r2SCAN predicts that strontium zinc niobate (P-3m1) has a V/N of 13.0 A^3/atom.
r2SCAN predicts that RhSr3C3P2N (Pm) has a V/N of 21.6 A^3/atom.